First-principles data

1. MgHfSn2 [R-3m], (10-10) surface, 5.7 Å film: optB86b-vdW (remark: doubtful: it includes the strain energy of another functional's geometry) surface energy γ 1.02 J/m2
2. Ca4InSb [P4/mmm], (101) surface, 8.6 Å film: MS-PBEl (remark: doubtful: it includes the strain energy of another functional's geometry) surface energy γ 0.41 J/m2
3. In3Se4(110) surface [C2/m, No. 12], d_slab = 11.4 Å: DFT-r2SCAN surface energy γ 0.24 J/m2
4. CrB2 (chromium diboride) [R-3m, No. 166], (11-20) facet, d_slab = 8.7 Å: MACE-MPA-0 (machine-learned potential) surface energy γ 2.94 J/m2
5. AuCuIn4 [P4/mmm], (101) surface, 7.4 Å film: r2SCAN+D4 surface energy γ 0.83 J/m2
6. Pb3Sn2SeTe4(001) surface [I4/mmm, No. 139], d_slab = 15.8 Å: DFT-PBEsol surface energy γ 0.26 J/m2
7. NbFeGe(010) surface [Pnma, No. 62], d_slab = 9.5 Å: DFT-HSE06 (remark: doubtful: it includes the strain energy of another functional's geometry) surface energy γ 0.25 J/m2
8. Hf5Mn4Ga [P4/mmm], (110) surface, 4.5 Å film: MACE-MPA-0 (machine-learned potential) surface energy γ 1.72 J/m2
9. orthorhombic KCNS(010) surface, d_slab = 6.6 Å: DFT-PBEsol surface energy γ 0.16 J/m2
10. La5AuSn2(100) surface [Pbam, No. 55], d_slab = 12.1 Å: DFT-PBEsol surface energy γ 0.92 J/m2
11. URuB4(010) surface [Cmmm, No. 65], d_slab = 4.7 Å: DFT-PBEsol surface energy γ 3.20 J/m2
12. Mg2Ir3Zn3(010) surface [Amm2, No. 38], d_slab = 11.8 Å: DFT (LDA) (remark: doubtful: it includes the strain energy of another functional's geometry) surface energy γ 2.05 J/m2
13. corundum-type gallia(0001) surface, d_slab = 9.0 Å: r2SCAN+D3(BJ) (remark: doubtful: it includes the strain energy of another functional's geometry) surface energy γ 1.73 J/m2
14. PtNi3(100) surface [I4/mmm, No. 139], d_slab = 9.0 Å: HSEsol (remark: doubtful: it includes the strain energy of another functional's geometry) surface energy γ 1.82 J/m2
15. C49 zirconium disilicide(100) surface, d_slab = 7.3 Å: PET-OMAD-S (machine-learned potential) surface energy γ 1.97 J/m2
16. ordered Mg0.5Cd0.5Te(11-20) surface [R3m, No. 160], d_slab = 9.2 Å: DFT-HSE06 surface energy γ 0.28 J/m2